First-principles data

DFT (LDA) run on In₅Sb₃Se₃ in Pmm2, no. 25 finished: E_form = -0.21 eV/atom
hybrid DFT (HSE06) run on ScRhNiGa in F-43m, no. 216 finished: E_form = -0.85 eV/atom
DFT (PBEsol) run on Al₂SiS in I-42d, no. 122 finished: E_form = -0.34 eV/atom
DFT (LDA) run on KLaSe₂ in P6₃/mmc, no. 194 finished: E_form = -1.80 eV/atom
DFT (r2SCAN) run on Hf₄CN₃ in P-3m1, no. 164 finished: E_form = -1.63 eV/atom
DFT (LDA) run on InGa₅PSb₅ in Pmm2, no. 25 (remark: doubtful: it includes the strain energy of another functional's geometry) finished: E_form = -0.11 eV/atom
SevenNet-0 (machine-learned potential) run on Rb₃YCl₆ in R-3, no. 148 finished: E_form = -2.22 eV/atom
optB88-vdW run on ZrPt₂S₂Se₄ in Cm, no. 8 finished: E_form = -0.79 eV/atom
DFT (PBEsol) run on CdFe₂SiP in I4mm, no. 107 finished: E_form = -0.31 eV/atom
hybrid DFT (HSE06) run on V₉TiRe₂ in Cmmm, no. 65 finished: E_form = -0.20 eV/atom
SevenNet-l3i5 (machine-learned potential) run on SrLaF₅ in C2/c, no. 15 finished: E_form = -4.07 eV/atom
optB88-vdW run on ordered Ga₀.₂₅In₀.₇₅Sb₀.₇₅As₀.₂₅ in Pmm2, no. 25 finished: E_form = -0.12 eV/atom
RPA@PBEsol run on Mn₂CoB₂ in Cmmm, no. 65 (remark: doubtful: it includes the strain energy of another functional's geometry) finished: E_form = -0.33 eV/atom
hybrid DFT (HSE06) run on HfVWSi₆ in Fmm2, no. 42 (remark: doubtful: it includes the strain energy of another functional's geometry) finished: E_form = -0.33 eV/atom
MACE-MPA-0 (machine-learned potential) run on WNi₂Al in P4/mmm, no. 123 finished: E_form = -0.30 eV/atom
PET-MAD-S 1.6 (machine-learned potential) run on ordered Al₀.₅Ga₁.₅PBi in C2, no. 5 finished: E_form = -0.22 eV/atom
PET-OMat-S+D3(BJ) (machine-learned potential) run on Be4Zn4S7Se in P3m1 finished: E_form = -0.92 eV/atom
r²SCAN+D3(BJ) run on Ag₂HgSnS₂Se₂ in C2, no. 5 finished: E_form = -0.31 eV/atom
r²SCAN+rVV10 run on HfTiMnRh in P4mm, no. 99 (remark: doubtful: it includes the strain energy of another functional's geometry) finished: E_form = -0.57 eV/atom
r²SCAN+rVV10 run on NaIn2Br3 in Immm finished: E_form = -1.20 eV/atom
DFT (LDA) run on Mn3PtAs in P-4m2 finished: E_form = 0.47 eV/atom
MS2 run on Cs₂SN₂ in R-3m, no. 166 (remark: doubtful: it includes the strain energy of another functional's geometry) finished: E_form = -0.67 eV/atom
LAK run on Hg₂PbGeP₄ in I-4, no. 82 finished: E_form = 0.20 eV/atom
r²SCAN+rVV10 run on Sc3Pd2Ru in P4/mmm finished: E_form = -0.87 eV/atom
hybrid DFT (HSE06) run on V3NbRu2 in P4/mmm (remark: doubtful: it includes the strain energy of another functional's geometry) finished: E_form = -0.31 eV/atom
MACE-MPA-0 (machine-learned potential) run on Ti₃Ir in Fm-3m, no. 225 finished: E_form = -0.55 eV/atom
DFT (PBEsol) run on MnFe₂Al₃ in P4/mmm, no. 123 finished: E_form = -0.31 eV/atom
DFT (r2SCAN) run on AgGaSSe in I2₁2₁2₁, no. 24 finished: E_form = -0.59 eV/atom
PET-OMat-S (machine-learned potential) run on ordered CsNa₀.₅Li₀.₅Te in P-4m2, no. 115 finished: E_form = -1.05 eV/atom
DFT (PBEsol) run on InB₄N₅ in Imm2, no. 44 finished: E_form = -0.69 eV/atom
WC run on ordered SnSe₀.₆Te₀.₄ in Immm, no. 71 finished: E_form = -0.41 eV/atom
SevenNet-0 (machine-learned potential) run on MgLaAu₂Zn₂ in P-3m1, no. 164 finished: E_form = -0.57 eV/atom